Calculated properties

Crystal	Space group	System	Theory	Result
LiAgCl2	Pmn21	neutral H_i defect, +0.5% biaxial strain in the (001) plane, 32-atom supercell	DFT (PBE)	maximum host-atom displacement 0.500 Å
PdPtGeSi	Pmn21	(100)-oriented surface, thickness t = 7.1 Å	PET-OMat-S (machine-learned potential)	surface energy per unit area 1.14 J m-2